First-principles data

Experimentally, Cu (Fm-3m) has a mean surface energy of 1.725 J/m² (crystal-vapour). Within EAM (force field), the (001) surface of Cu [Fm-3m] (16.3 Å film) is found to have a surface energy γ of 1.3 J/m2.
Within DFT (LDA), HfTiO4(100) [I-4m2] (3.9 Å thick) is found to have an average nearest-neighbor distance ⟨dNN⟩ of 1.879 angstrom, a slab thickness between the outermost nuclei of 3.150 angstrom and a min. internuclear distance of 1.769 angstrom.
PdNiGeSi(010) [Pmc21] (11.8 Å thick) was studied in SevenNet-0 (machine-learned potential), where its surface energy γ equals 1.4 J/m2.
The (001) surface of CoWP [Pnma] (6.7 Å film) was studied in PET-OMAD-S (machine-learned potential), where its surface energy γ equals 2.7 J/m2.
SnGeO4(001) [P-421m] (6.1 Å thick) was studied in DFT (PBEsol), where its average nearest-neighbor distance ⟨dNN⟩ equals 1.818 angstrom, its slab thickness between the outermost nuclei equals 5.053 angstrom and its min. internuclear distance equals 1.772 angstrom.
Ta-site W (WTa) in KNaTa2O6 [P4/mmm] (1 out of 6) was studied in DFT (LDA) (remark: doubtful: it includes the strain energy of another functional's geometry), where its substitution energy equals 2.7 eV.
Within r2SCAN+D3(BJ)-ATM, MgCd2Zn3O6 [C2] is found to have a direction-averaged hole mass mh (harmonic mean) of 0.586 mₑ.
Within DFT (PBE), Co-site Cu (CuCo) in MnFe6Co [P4/mmm] (1 out of 4) is found to have a substitution energy of 0.7 eV.
Within DFT (PBE), a freestanding sheet of Ti2Sn2Te3SSe4 (remark: doubtful: the cells may differ in a second way, such as a distortion that only some of them made, so their differences needn't come from the stated change) is found to have a work function Φ of 5.1 eV.
SnGeSi6 [Cm] was studied in GW (G₀W₀@PBE), where its calculated band gap equals 0.8 eV.
Within HSE06@PBE, a freestanding sheet of PbBr2 [P3m1] (1-layer) is found to have a conduction band minimum below the vacuum level of 3.9 eV.
The (100) surface of HfTiMo2Si4 [C2/m] (6.3 Å film) was studied in DFT (r2SCAN), where its surface energy γ equals 2.3 J/m2.